Simulation summary

At the DFT-PBEsol level, hexagonal AuAl (P-6m2) shows a density of states within about 0.4 eV of the Fermi level of 0.274 states/eV per atom.
At the PET-OMAD-S (machine-learned potential) level, neutral zinc on the lanthanum site in rhombohedral LaAg2Zn (R-3m) (32-atom cell, from the pure elements) shows a formation energy of 1.68 eV.